Computed values

According to GGA-PBEsol, the (010) surface of TaW3Ag in Cm (4.6 Å film) has a density of states within about 0.2 eV of the Fermi level of 1.055 states/eV per atom.
According to PBE+D3(BJ), Sn2S3Te in P3m1 has a density of states within about 0.4 eV of the Fermi level of 0.261 states/eV per atom.
At the MACE-MPA-0 (machine-learned potential) level, the neutral C interstitial in Cu3Au-type Ni₃Mn (Ni-rich case, periodic cell with 32 atoms) shows a defect formation energy of 0.1 eV.
At the GGA-PBEsol level, trigonal Zn₆S₅Se in P3m1 shows a lattice constant a of 3.817 Å and a lattice constant c of 18.74 Å.
According to GGA-PBE, a sheet of WMoTe4 has a calculated band gap of 1.0 eV.
At the GGA-PBEsol level, tetragonal TiZrSrBaO₆ in I4̄ shows a mean electronic relative permittivity of 5.534, a long-wavelength refractive index (mean over directions) of 2.352 and a birefringence (extraordinary less ordinary index) of 0.009.
At the GGA-PBEsol level, Pb substituting for Ge in rhombohedral PdCo₃GeSi₃ in R3 (1 in every 4 substituted) shows a density of states within about 0.4 eV of the Fermi level of 0.383 states/eV per atom.
According to GGA-PBEsol, Ni substituting for Cu in hexagonal CuCo₅ in P6̄2m (25% Ni substitution) has a lattice constant a of 4.260 Å, a lattice constant c of 3.989 Å, a mean distance from the doped site to its 12 nearest neighbours of 2.444 Å and a change in volume per atom of -0.401 %.